Calculated properties

r²SCAN+rVV10 predicts that PmTl3Cl6 (space group P21/c) has a ΔHf of -1.80 eV/atom.
r²SCAN+U predicts that CdCu3O4 (space group Pm-3n) has a ΔHf of -0.88 eV/atom.